Simulation summary

We ran DFT-r2SCAN on an In atom (bonded to 5 O; to 6 O without the defect; 2.39 Å from the defect) at an O vacancy (charge +2; the missing O was bonded to 3 In; nearest metals In at 2.3 Å, In at 2.4 Å, In at 3.0 Å, Ga at 3.5 Å and In at 3.6 Å) in InGaZnO4 (amorphous, low density, 5.53 g/cm³) (remark: such values missed their lab check, which had only other elements; a learned potential made the glass; includes a lasting rearrangement of the glass) and found that its quadrupole coupling C_Q of ¹¹⁵In is -238 MHz and its field-gradient asymmetry η is 0.56.